First-principles data

| crystal | space group | method | remark | ΔH_mix relative to MgO (Fm-3m) and MgSe (Fm-3m) [meV atom⁻¹] |
|---|---|---|---|---|
| Mg₄SeO₃ | No. 221 | vdW-DF2 | doubtful: the cell and its end members may not have kept one structure | 517.2 |